* V$_{2}$CrC$_{3}$ (No. 187): r2SCAN net magnetization 0.3 μ_B/atom
* ZrTi3Fe4Sb4 (P-43m): r2SCAN net magnetization 0.3 μ_B/atom
* Ti3Ge (Pm-3m): r2SCAN net magnetization 0.0 μ_B/atom
* LaYScAlO$_{6}$ (No. 86): r2SCAN net magnetization 0.0 μ_B/atom
* Ca$_{3}$MgHf$_{3}$ZrO$_{12}$ (No. 1): r2SCAN net magnetization 0.0 μ_B/atom
* LaReN$_{2}$ (No. 123): r2SCAN net magnetization 0.0 μ_B/atom
* Hf$_{2}$SiB (No. 109): r2SCAN net magnetization 0.0 μ_B/atom
* Ga$_{4}$Ti$_{3}$O$_{12}$ (No. 12): r2SCAN net magnetization 0.0 μ_B/atom
* ErSi (No. 63): r2SCAN (remark: 4f moments left out) net magnetization 0.0 μ_B/atom
* Zr$_{2}$Al$_{4}$C$_{5}$ (No. 166): r2SCAN net magnetization 0.0 μ_B/atom
* orthorhombic DyIr3Si2 (Imma): r2SCAN (remark: 4f moments left out) net magnetization 0.0 μ_B/atom
* PbGa4O8 (C2/m): r²SCAN+rVV10 net magnetization 0.0 μ_B/atom